Simulation summary

crystal, space group, system, method, remark, result, observed
Cd2TiSnO6, R3, "Ga substituting for Sn, 1 in 4", DFT (PBEsol), -, total magnetic moment per cell 0.916 μB; maximum local spin moment 0.071 μB, -
ScAlN2, P3m1, "(11-20) surface, 8.4 Å film", PET-OMAD-S (machine-learned potential), -, surface formation energy 1.52 J/m^2, -
BeTeO4, I-4, "Au_{Be} defect, 1 in 5", r2SCAN meta-GGA, -, total magnetic moment per cell 0.999 μB; maximum local spin moment 0.518 μB, -
HfSnS4, P2/m, "sheet, 2 layers", rSCAN, -, EA 6.38 eV, -
Na2S, Pnma, "(001) surface, 12.5 Å film", DFT (PBEsol), -, E_vac − E_VBM 3.92 eV, -
rock-salt rubidium fluoride, Fm-3m, "(0 0 1) surface, 11.5 Å film", DFT (PBE), -, average nearest-neighbor distance ⟨dNN⟩ 2.820 Å; z_max − z_min of the slab's atomic positions 8.590 Å; minimum nearest-neighbour distance 2.810 Å, -
TiPBr, P3m1, "Si_{P} defect, 1 in 9", r2SCAN+D3(BJ), -, substitution energy E_sub 2.61 eV, -
hcp copper, -, "(0001) surface, 4.2 Å film", DFT (PBE), doubtful: it includes the strain energy of another functional's geometry, surface formation energy 1.25 J/m^2, Cu (Fm-3m): mean surface energy 1.65 J/m² (solid-vapour)